crystal, symmetry, case, measured, functional, remark, highest-frequency Γ mode without LO–TO splitting [cm⁻¹]
WC-type VN, -, -, -, optB88-vdW, without LO-TO splitting, 579
BiSbSTe2, -, sheet, -, r2SCAN meta-GGA, without LO-TO splitting, 230
HfZrTa2O8, "P-4m2, no. 115", -, -, MACE-MPA-0 (machine-learned potential), without LO-TO splitting, 612
zinc-blende CdSe, "F-43m, no. 216", at 6 GPa, "CdSe (zincblende, F-43m) at ambient pressure: zone-centre TO phonon = 169 cm⁻¹ (300 K)", PBEsol+D3(BJ), without LO-TO splitting, 215
Zr4CP4, "I4/mmm, no. 139", -0.75% biaxial strain in the (001) plane, -, SevenNet-0 (machine-learned potential), without LO-TO splitting, 366
SnSiO4, "Cmmm, no. 65", -1% biaxial strain in the (001) plane, -, DFT-LDA, without LO-TO splitting, 863
HfZrO4, P4/mmm, -, -, DFT (PBEsol), without LO-TO splitting, 690
Ti3MoN2, "Imm2, no. 44", -, -, PET-OMAD-S (machine-learned potential), without LO-TO splitting, 656
L12 PaIr3, -, -2.4% biaxial strain in the (001) plane, -, PET-MAD-S 1.6 (machine-learned potential), without LO-TO splitting, 178
Y2PbSnO6, "R32, no. 155", -, -, optB88-vdW, without LO-TO splitting, 642
InGaN2, "P3m1, no. 156", "+2.4% uniaxial strain along [0001], other dimensions held", -, DFT (PBEsol), without LO-TO splitting, 618
hcp Ti, -, -, -, vdW-DF-cx, without LO-TO splitting, 193